Sc3CoGa3Sn2 (10-10) surface (space group P-62m, no. 189), 6.0 Å thin film by r2SCAN meta-GGA → average DOS within approximately ±0.2 eV of the Fermi level 0.640 states/eV per atom